{"compound": "Cd2HgS2Te(11-20) slab", "space_group": "P3m1, trigonal", "system": "film 4.3 angstroms in thickness", "method": "HSE03", "computed E_gap [eV]": 2.5}